Formula, Case, Functional, Remark, Result
gaseous TaHI4, -, ωB97X-D3(BJ), -, electric dipole moment 0.78 D
gas-phase reaction Al(N(CH3)2)2(Me-amd) → AlH(N(CH3)2)(Me-amd) + CH3NCH2, "Me-amd: N,N'-dimethylacetamidinate", ωB97M-V//PBE0-D3(BJ), not checked against measurements, ΔHr(T = 298 K) 165.1 kJ mol⁻¹